rev-vdW-DF2//r2SCAN+rVV10 run on clean (110) facet of W, reaction [C6H6N]* + MoCp2H2 → H* + [C6H6N]MoH(C5H5)2* (MoCp2H2 = bis(cyclopentadienyl)dihydridomolybdenum) at a full inhibitor layer of aniline (bound by aniline → C6H6N* + ½ H2; 2.7 per nm²), lateral cell area: 1.48 nm² (remark: not checked against measurements; from a constrained structure, not a true saddle; the true top may be higher) finished: transition-state energy relative to the separated reactants = 0.96 eV, barrier height measured from the adsorbed state = 1.75 eV
optB88-vdW//r2SCAN+rVV10 run on clean (111) facet of Cu, reaction [C6H6N]* + HfCp2Me2 → Me* + [C6H6N]Hf(C5H5)2Me (HfCp2Me2 = bis(cyclopentadienyl)dimethylhafnium) at a full inhibitor layer of aniline (bound by aniline → C6H6N* + ½ H2; 5.4 per nm²), less one molecule per cell,, lateral cell area: 1.48 nm² (remark: not checked against measurements; a surface atom is drawn up, over an unknown barrier; an inhibitor lifts off the surface, over an unknown barrier; from a constrained structure, not a true saddle) finished: transition-state energy relative to the separated reactants = 0.69 eV, barrier height measured from the adsorbed state = 1.44 eV
r2SCAN+rVV10 run on Mo(110), with half a layer of O in threefold hollows (2×1), reaction [C4H9S]* + HfCl4 → Cl* + [C4H9S]HfCl3 at a full inhibitor layer of butanethiol (bound by BuSH → C4H9S* + ½ H2; 5.0 per nm²), 1.82 nm² cell (remark: not checked against measurements; from a constrained structure, not a true saddle; the products lie above the transition state; the top may be a constrained point on the way into the layer) finished: transition-state energy relative to the separated reactants = 0.70 eV
rev-vdW-DF2//r2SCAN+rVV10 run on clean (0001) facet of Ru, reaction Hf(NMe2)4 → Hf(NMe2)3* + NMe2* (Hf(NMe2)4 = tetrakis(dimethylamido)hafnium) at a full inhibitor layer of octylphosphonic acid (bound by OctPO3H2 → PC8H18O3* + ½ H2; 5.7 per nm²), less one molecule per cell,, lateral cell area: 1.57 nm² (remark: not checked against measurements; a surface atom is drawn up, over an unknown barrier; from a constrained structure, not a true saddle; the reference layer relaxed to a lower form) finished: transition-state energy relative to the separated reactants = 8.34 eV, barrier height measured from the adsorbed state = 8.96 eV, transition-state energy difference between the inhibited and uninhibited surfaces (inhibited − uninhibited, each at its best site) = 10.90 eV
rev-vdW-DF2//r2SCAN+rVV10 run on amorphous HfO2 with 6.7 OH per 100 Å² of surface, reaction O-[C5H10F3Si]* + Hf(NMe2)4 → O-Hf(NMe2)3* + [C5H10F3Si]NMe2 (Hf(NMe2)4 = tetrakis(dimethylamido)hafnium) at a full inhibitor layer of (dimethylamino)dimethyl(3,3,3-trifluoropropyl)silane (bound by SiMe2(C2H4CF3)(NMe2) + H* → SiC5H10F3* + C2H7N; 1.7 per nm²), lateral cell area: 1.19 nm² (remark: not checked against measurements; an unconfirmed saddle; one patch of a glass that a learned potential made; other bonds change too) finished: transition-state energy relative to the separated reactants = 0.57 eV, barrier height measured from the adsorbed state = 1.23 eV
rev-vdW-DF2//r2SCAN+rVV10 run on amorphous Al2O3 carrying chemisorbed O-Co(C5H5)* (from CoCp2 + O-H*, CpH eliminated), 7.2 OH per nm², reaction Co(C5H5)* + H2 → CoH(C5H5)* + H* (with that H on an atom that held the fragment), lateral cell area: 1.11 nm² (remark: not checked against measurements; its electronic state is in doubt; one patch of a glass that a learned potential made; the precursor's own reaction is doubtful; the reference surface isn't in its lowest form; the slab has a lower form) finished: transition-state energy relative to the separated reactants = 0.23 eV
rev-vdW-DF2//r2SCAN+rVV10 run on clean (100)-oriented TiN surface, reaction [C5H7N2]* + Mo(CO)6 → [C5H7N2]Mo(CO)5* + CO at a full inhibitor layer of 1,3-dimethylimidazol-2-ylidene (bound by IMe → C5H7N2* + ½ H2; 3.4 per nm²), lateral cell area: 1.78 nm² (remark: not checked against measurements; from a constrained structure, not a true saddle) finished: transition-state energy relative to the separated reactants = 2.75 eV
r2SCAN+rVV10 run on hydroxylated wurtzite ZnO(0001), with 5.6 bridging OH per nm², reaction [C6H6N]* + Ru(EtCp)2 → EtCp* + [C6H6N]Ru(EtCp) (Ru(EtCp)2 = bis(ethylcyclopentadienyl)ruthenium) at a full inhibitor layer of aniline (bound by aniline + OH* → C6H6N* + H2O; 4.9 per nm²), 1.44 nm² cell (remark: not checked against measurements; a surface atom is drawn up, over an unknown barrier; from a constrained structure, not a true saddle; the polar slab has an unscreened field) finished: transition-state energy relative to the separated reactants = 5.12 eV, barrier height measured from the adsorbed state = 5.90 eV